A Hf atom (in Cl3H3HfO4Ta; bonded to 2 O and 3 Cl, and to O of the surface) of the adsorbed product of the step Ta-O-H* + HfCl4 → Ta-O-HfCl3* + HCl (earlier: TaCl5 binds at O-H and loses Cl as HCl, then H2O replaces the grafted group's Cl with OH, releasing HCl (four times)) on α-cristobalite SiO2(101) with 4.9 single silanols per nm² (coverage 0.61 per nm²) was studied in PBEsol ΔSCF on r2SCAN+rVV10 geometries (remark: not checked against measurements; the product may have lower forms; less sure for a transition metal in a compound), where its Hf 4f7/2 binding energy shift relative to Hf bonded to 4 Cl in gas-phase HfCl4 equals -1.43 eV.

A surface Hf atom (bonded to 6 O and H, and to C of the adsorbate; 1.8 Å below the adsorbate-free surface's top heavy atom) beside intact adsorbed AlMe2(OiPr) on OH-terminated m-HfO2(-111) (terminal OH: 2.3 nm⁻², bridging OH: 2.3 nm⁻²) (areal coverage of 0.76 per square nanometer) was studied in HSE06 ΔSCF on r2SCAN+rVV10 geometries (remark: its lab check passed, but had no case like this; less sure for a transition metal in a compound), where its Hf 4f7/2 relative binding energy (substrate line set to zero) equals 0.11 eV.

Within PBEsol ΔSCF on r2SCAN+rVV10 geometries, a Hf atom (in H4HfN2; bonded to 2 N, and to 4 N of the surface) of the adsorbed product of the step N-H* + N-Hf(NH2)3* → (N)2Hf(NH2)2* + NH3 (earlier: HfCl4 binds at N-H and loses Cl as HCl, then NH3 replaces the grafted group's Cl with NH2, releasing HCl (three times)) on (0001) face of beta-Si3N4 bearing 6.0 NH2 and 6.0 NH species per square nanometre (areal coverage of 0.67 per square nanometer) (remark: not checked against measurements; the product may have lower forms; less sure for a transition metal in a compound) is found to have a Hf 4f7/2 binding energy shift relative to Hf bonded to 4 Cl in gas-phase HfCl4 of -4.81 eV.

A Hf atom (in Cl2Hf; bonded to 2 Cl, and to 4 O of the surface) of the adsorbed product of the step O-H* + O-HfCl3* → (O)2HfCl2* + HCl (earlier: HfCl4 binds at O-H and loses Cl as HCl) on hydroxylated α-Al2O3(0001) surface with 15.3 bridging OH groups per nm² (areal coverage of 0.73 per square nanometer) was studied in PBEsol ΔSCF on r2SCAN+rVV10 geometries (remark: not checked against measurements; the product may have lower forms; less sure for a transition metal in a compound), where its Hf 4f7/2 binding energy shift relative to Hf bonded to 4 Cl in gas-phase HfCl4 equals -3.71 eV.